formula & symmetry & method & result \\
\hline
VRuB$_{3}$ & Cmcm & r2SCAN & elastic constant (C11) 454 GPa; elastic constant (C12) 254 GPa; elastic constant (C13) 177 GPa; elastic constant (C22) 526 GPa; elastic constant (C23) 176 GPa; elastic constant (C33) 568 GPa \\
Ti8C4O3 & C2/m & r2SCAN & elastic constant (C46) 1.4 GPa \\